r2SCAN meta-GGA predicts that Sn2(PO4)2(SO4) (Cc) has an atomic volume of 13.9 Å3/atom.
r²SCAN+rVV10 gives Sr6CuBi2 (P-62m) an atomic volume of 37.3 Å3/atom.
r2SCAN meta-GGA gives ZnScSi (P63/mmc, no. 194) an atomic volume of 16.5 Å3/atom.
r2SCAN meta-GGA predicts that AgMg4Y (P-62m, no. 189) has an atomic volume of 22.8 Å3/atom.
r2SCAN meta-GGA predicts that EuNaP3O9 (P-1, no. 2) has an atomic volume of 13.1 Å3/atom.
r²SCAN+U gives CaLa2Fe3O9 (Pnma) an atomic volume of 11.7 Å3/atom.
r2SCAN meta-GGA gives Pb7Sr2O16 (R-3, no. 148) an atomic volume of 14.1 Å3/atom.
r2SCAN meta-GGA predicts that Ca3Ni2Pd7 (R-3m) has an atomic volume of 17.6 Å3/atom.
r²SCAN+rVV10 gives C12H14Cl2O4 (C2/c, no. 15) an atomic volume of 10.1 Å3/atom.
r2SCAN meta-GGA gives In2Au2Ba7 (Cmmm, no. 65) an atomic volume of 44.0 Å3/atom.
r2SCAN meta-GGA gives Au2Pt4Pd (Cmmm, no. 65) an atomic volume of 16.1 Å3/atom.
r2SCAN meta-GGA gives GaZn3Mg4 (R-3m, no. 166) an atomic volume of 17.7 Å3/atom.
r²SCAN+U gives Co4CaO8 (C2/m, no. 12) an atomic volume of 11.5 Å3/atom.
r2SCAN meta-GGA gives Al3Cr (Pmmn, no. 59) an atomic volume of 14.7 Å3/atom.
r2SCAN meta-GGA predicts that Cu2Pd (C2/m, no. 12) has an atomic volume of 12.7 Å3/atom.
r2SCAN meta-GGA gives Ga2SiF6 (Pnnm, no. 58) an atomic volume of 17.0 Å3/atom.